Calculated properties

antipolar Pbca-ZrO₂ with 6.25% of the host cations replaced by titanium, epitaxially strained to the (111) plane of the polar phase at +2% biaxial strain, in its own lowest-energy orientation, single Zr₃₀Ti₂O₆₄ SQS
functional: r2SCAN+rVV10
remark: not checked against measurements
smallest pseudocubic lattice constant: 5.063 Å
second-longest pseudocubic lattice parameter: 5.108 Å
largest of the three pseudocubic cell lengths: 5.294 Å

inverse spinel zinc orthostannate (P4₁22), hafnium-for-zinc substitution, substitutional site 4a, coordination number 6 with O ligands, mean bond length at the site 2.13 Å
functional: DD-RSH-CAM
remark: a further charge may be stable
most positive stable charge: 2 e
lower limit of the stable charge states: 0.00 e

interstitial H near the interface of amorphous SiO2 on amorphous InGaZnO4, 1.9 Å into the amorphous InGaZnO4 from interface 2, bonded to 1 O at charge +1, bonded to 1 Zn at charge -1
functional: HISS
remark: one site in one model; the H stays a proton, with its electrons on the stack's own atoms; the same calculation in HSE06 missed its lab check
effective electron correlation energy, U_eff, of the defect in charge state 0: -1.95 eV

Mo(110) slab with a p(2×1) array of O adatoms in threefold-coordinated hollows (½ monolayer), O atom (bonded to C, and to Mo of the surface) of intact adsorbed tricarbonyl(2,3-dimethylbutadiene)ruthenium, adsorbate coverage of 0.89 per nm²
functional: RPBE ΔSCF on r2SCAN+rVV10 geometries
remark: its lab check passed, but had no case like this; at best metastable, as a reacted form is lower
binding energy of the O 1s photoemission line (zero at the Fermi level, calibrated using one measured line): 530.74 eV

amorphous phase of In-Ga-Zn-O with 1:4:1 cation stoichiometry, Ga atom (neighbours O at 1.79, 1.89, 1.95, 2.04 and 2.18 Å; nearest metal Ga at 2.96 Å; 2.4 Å from the defect) at interstitial H (charge +1; as a hydroxyl; nearest metals Ga at 2.4 Å, Ga at 2.5 Å, Ga at 2.6 Å, Ga at 2.6 Å and In at 2.7 Å)
functional: LAK on r2SCAN geometries
remark: such values missed their lab check; a learned potential made the glass
gallium-71 quadrupolar coupling C_Q: -22.8 MHz
quadrupole asymmetry parameter η: 0.75

HCOOH* → CHOH* + O* on Ru(0001)
functional: rev-vdW-DF2
length of the breaking O-C bond in the transition state: 1.77 Å
abs(ν_imag) at the TS, rigid slab: 294 1/cm
net adsorbate charge at the transition state from Bader analysis: -0.64 e
ΔZPE‡ (forward): -0.04 eV

low-density amorphous InGaZnO₄ (5.24 g/cm³) with an O vacancy, number of atoms: 168, sample index: 7
functional: hybrid DFT (HSE06)
remark: a learned potential made the glass; not checked against measurements; the RPA puts such levels lower in energy
E_c − E(+2/0), lowest-energy site for each charge state: 0.17 eV

the reaction Mo((CH3)3CN)2(N(CH3)2)2(NH2)* → Mo((CH3)3CN)2(N(CH3)2)2* + NH2* on Mo/N-terminated β-Mo2N(001)
functional: harmonic transition-state theory on optB88-vdW//rev-vdW-DF2
remark: the same calculation in rev-vdW-DF2 missed its lab check on barriers
200 °C forward rate constant, log10(k/s⁻¹): 9.6
300 °C forward rate constant, log10(k/s⁻¹): 10.3
400 °C forward rate constant, log10(k/s⁻¹): 10.8
log10 of the reverse reaction rate per site in s⁻¹ at unit coverages and 300 °C: -0.4